Computed values

As measured, Ga2O3 (β, C2/m) has a band gap of 4.7 eV. When Rh2O3(II)-type gallium oxide is calculated with DFT (LDA), the calculated band-gap energy is 2.54 eV.
We ran DD-r2SCANH on Ca3S2Te (P-3m1) (-0.75% biaxial strain in the (0001) plane) and found that its calculated band-gap energy is 2.45 eV.
We ran GW (G0W0@r2SCAN) on Rb2MgH4 (I4/mmm) and found that its calculated band-gap energy is 5.71 eV.
We ran DFT-HSE06 on Ca8Zn3Ag (P422) and found that its calculated band-gap energy is 0.00 eV.